Simulation summary

Compound	Symmetry	Functional	Remark	Result
orthorhombic RhAsS	Pca2₁	r²SCAN	-	maximum thickness-shear electromechanical coupling coefficient k² 0.2 %; highest transverse thin-film piezoelectric coefficient e31,f 0.22 C/m2; maximum energy harvesting figure of merit 0.26 GPa
orthorhombic SrV₂O₅	Pmmn	r2SCAN+U	without LO-TO splitting	highest phonon wavenumber at q = 0 (without LO–TO splitting) 946 cm⁻¹